First-principles data

r²SCAN+rVV10 predicts that RuAl(110) slab, initially bare, with I surface coverage of 8.0 atoms per square nanometre (1.00 nm² surface cell) (remark: from a provisional projection; r2SCAN+rVV10's magnetism here may be an artefact) has a mean I-Ru ICOHP (added I bonded to 1 Al and 2 Ru) of -1.60 eV, a mean I-Ru bond order ICOBI (added I bonded to 1 Al and 2 Ru) of 0.33, a mean I-Al ICOHP (added I bonded to 1 Al and 2 Ru) of -3.38 eV and a mean I-Al bond order ICOBI (added I bonded to 1 Al and 2 Ru) of 0.47.